DFT results

AgAu5 (P2/m) | GGA-PBE | lattice parameter a 5.063 Å | b-axis length 2.959 Å | lattice constant c 7.172 Å | mass per unit volume 16.89 g/cm^3 | average nearest-neighbor distance 2.912 Å | β angle of the conventional unit cell 90.18 deg
HfO8TiZr2 (C222), +1.6% uniaxial strain along [001], other dimensions held | PET-OMat-S (machine-learned potential) (remark: without LO-TO splitting) | highest Γ-point phonon frequency 769 1/cm